Computed values

Crystal, Symmetry, System, Theory, Remark, Result
trigonal PtZr3SSe7, P3m1, -, r2SCAN+D3(BJ), -, lowest optical phonon at the zone centre (negative if imaginary) 17.23 cm⁻¹
rhombohedral MgHg4Se3Te2, R3m, -, GGA-PBEsol, -, lowest optical phonon at the zone centre (negative if imaginary) 15.49 cm⁻¹
BeZn3STe3, R3m, -, r²SCAN, -, lowest optical phonon at the zone centre (negative if imaginary) 65.20 cm⁻¹; mean electronic relative permittivity 7.116; long-wavelength refractive index (mean over directions) 2.667
orthorhombic WNi2, Immm, keeping the WPt2 lattice, GGA-PBEsol, -, lowest optical phonon at the zone centre (negative if imaginary) 85.31 cm⁻¹
monoclinic SnSi4Ge2C, Pm, -, r²SCAN, -, lowest optical phonon at the zone centre (negative if imaginary) 59.97 cm⁻¹
tetragonal Zr2Ir, I4/mmm, -, r²SCAN, -, lowest optical phonon at the zone centre (negative if imaginary) 119.9 cm⁻¹; resistivity from phonons at 300 K (in the basal plane) 34.50 μΩ cm; resistivity from phonons at 300 K (along c) 35.27 μΩ cm; electrons' mean free path at 300 K 4.823 nm
hexagonal CsBeAs, P-6m2, -, PET-MAD-S 1.6 (machine-learned potential), -, lowest optical phonon at the zone centre (negative if imaginary) 70.67 cm⁻¹
trigonal TaMoS3Te, P3m1, biaxially strained by -1% in the (0001) plane, rVV10, -, lowest optical phonon at the zone centre (negative if imaginary) 23.78 cm⁻¹
rhombohedral Ag2HfI6, R-3, keeping the Na2HfI6 lattice, rVV10, -, lowest optical phonon at the zone centre (negative if imaginary) 13.20 cm⁻¹
tetragonal Ta3CrMo2, P4/mmm, -, GGA-PBEsol, -, lowest optical phonon at the zone centre (negative if imaginary) 67.74 cm⁻¹
CdHfN2, P3m1, -, r²SCAN, -, lowest optical phonon at the zone centre (negative if imaginary) 63.69 cm⁻¹
triclinic Na2LiInBr2Cl4, P1, -0.8% strain applied along the [100] axis, GGA-PBEsol, -, lowest optical phonon at the zone centre (negative if imaginary) 50.58 cm⁻¹; mean electronic relative permittivity 2.907; long-wavelength refractive index (mean over directions) 1.705
rhombohedral MgZn3S2Se2, R3m, -, GGA-PBEsol, -, lowest optical phonon at the zone centre (negative if imaginary) 41.67 cm⁻¹
Sc4As3Te, Cmmm, -, GGA-PBEsol, -, lowest optical phonon at the zone centre (negative if imaginary) 91.75 cm⁻¹
trigonal HgZn2S2Te, P3m1, -, r²SCAN, -, lowest optical phonon at the zone centre (negative if imaginary) 30.07 cm⁻¹; mean lattice thermal conductivity at 300 K 1.875 W/(m K); lattice thermal conductivity across the c axis at 300 K 2.158 W/(m K); mean lattice thermal conductivity at 300 K with a single isotope of each element 1.899 W/(m K)
chalcopyrite AgAlS2, I-42d, +1.2% biaxial strain in the (001) plane, r²SCAN, -, lowest optical phonon at the zone centre (negative if imaginary) 36.43 cm⁻¹; mean lattice thermal conductivity at 300 K 1.169 W/(m K); lattice thermal conductivity across the c axis at 300 K 1.219 W/(m K); lattice thermal conductivity along the c axis at 300 K 1.068 W/(m K); mean lattice thermal conductivity at 300 K with a single isotope of each element 1.173 W/(m K)
Zr2N2O, C2/m, -, SevenNet-l3i5 (machine-learned potential), -, lowest optical phonon at the zone centre (negative if imaginary) 114.3 cm⁻¹
rhombohedral SrPdF6, R-3m, -, r²SCAN, doubtful: two programs disagree under PBEsol, lowest optical phonon at the zone centre (negative if imaginary) -63.31 cm⁻¹
tetragonal K2CaCdSb2, P-4m2, +2.4% strain applied along the [100] axis, GGA-PBEsol, -, lowest optical phonon at the zone centre (negative if imaginary) 69.73 cm⁻¹
tetragonal Hf2Sn2O, P4/mmm, -, BEEF-vdW, -, lowest optical phonon at the zone centre (negative if imaginary) 25.45 cm⁻¹
tetragonal BaAu2InSn, I-4m2, -, HSE, -, lowest optical phonon at the zone centre (negative if imaginary) 50.19 cm⁻¹
rhombohedral Al4BNAs4, R3m, -, PET-OMat-S (machine-learned potential), -, lowest optical phonon at the zone centre (negative if imaginary) 49.90 cm⁻¹
monoclinic MoNi, P2_1/m, -, HSE, -, lowest optical phonon at the zone centre (negative if imaginary) 115.0 cm⁻¹
trigonal In4NAs3, P3m1, external pressure of 6 GPa, r²SCAN, -, lowest optical phonon at the zone centre (negative if imaginary) 25.17 cm⁻¹